[a mean-field microkinetic model on rev-vdW-DF2 (worse than guessing on published processes)] thermal ALD of PtSi on Si-terminated PtSi(011) (axes b < a < c) from PtCl2(CO)2, then SiH2I2, doses: 10 Pa for 2 s then 100 Pa for 10 s, with 5 s purges (remark: this model missed its lab check; growth from the precursor alone may be false; the model has no sink for the precursor's carbon, so any that stays limits growth; some by-products' volatility is assumed; saturation is unsure, as dense layers rebuild the surface; by-products leave only because the model's crowding weakens their binding; self-limited growth, off the film's composition): net Pt gain per ALD cycle at a substrate temperature of 400 °C = 1.0 atoms/nm², net Si gain per ALD cycle at a substrate temperature of 400 °C = 0.53 atoms/nm²